DFT results

Calculations on monoclinic HfZrNiS4 in Cm with r2SCAN+rVV10 yield an alloy formation enthalpy from the Cm parent compounds Zr2NiS4 and Hf2NiS4 of 3.138 meV per atom.